Computed values

compound, case, theory, remark, result
Br/Si(100) at a coverage of 8.5 nm⁻² (substrate initially bare with p(2×2) buckled dimers), "recoil ejection of SiBr3 from the surface, surface-normal impulse toward the vacuum on all of SiBr3, linked to the slab by 1 Si–Si bond, its Si located 1.48 Å below the uppermost atom, 1.18 nm² cell at 0 K", r²SCAN, this method missed its lab check on differences between elements' cohesive energies, energy cost of removing a neutral SiBr3 group with both fragment and surface held rigid 2.35 eV
"hydroxylated monoclinic HfO2(001), with 7.6 bridging OH per nm², then modified (OH replaced by Cl: 0.9 per nm²)", "recoil ejection of HfCl from the surface, kick along the outward normal to the entire HfCl group with the ligands it shares with neighbours, 5 Hf–O and 1 Cl–Hf surface bonds, Hf 1.80 Å beneath the top atom, cell area 1.06 nm², 0 K", RPBE on r2SCAN geometries, not checked against measurements, energy cost of removing a neutral HfCl group with both fragment and surface held rigid 17.50 eV